Computed values

compound & space group & case & functional & result \\
\hline
ordered Sn$_{0.375}$Si$_{0.125}$Ge$_{0.5}$ & P$\bar{4}$3m & under biaxial strain of +2.4% in the (001) plane & PBEsol & volume 27.2 Å³/atom \\
AgSrAsS$_{3}$ & Cc & - & SCAN & mean electron mass 0.72 m_e \\
ordered CoGe$_{0.25}$Si$_{0.75}$ & R3 & sheared by +0.75% between the [0001] and [11$\bar{2}$0] axes & PET-OMat-S (machine-learned potential) & energy relative to the unstrained cell 0.217 meV/atom; shear stress 0.793 GPa \\
InBi & P4/nmm & uniaxial strain ε = +1.2% along [001] & PBE & mean transverse strain -0.336 % \\